First-principles data

Calculations on a Zn atom (bonded to 4 O; 3.29 Å from the defect) at an O vacancy (charge +2; the missing O was bonded to 4 In; nearest metals In at 2.2 Å, In at 2.4 Å, In at 2.5 Å, In at 2.8 Å and Zn at 3.3 Å) in amorphous In-Ga-Zn oxide (In:Ga:Zn = 3:1:1) with LAK on r2SCAN geometries (remark: such values missed their lab check; a learned potential made the glass; includes a lasting rearrangement of the glass) yield a ⁶⁷Zn C_Q of -13.3 MHz.

Calculations on the reaction Ni(Me-amd)2* → Ni(Me-amd)* + Me-amd* on Al/Ni-terminated NiAl(110) precovered with 7.3 CH3 per nm² (1.64 nm² cell, Me-amd: N,N'-dimethylacetamidinate) with optB88-vdW//rev-vdW-DF2 (remark: the same calculation in rev-vdW-DF2 missed its lab check on clean surfaces' barriers; the surface itself rearranges; a bond is so stretched that an adsorbate may be little more than its pieces; the layer rearranges into a higher form than its reference, and a lower one may exist) yield an E<sub>a</sub> from the adsorbed reactant of 0.39 eV.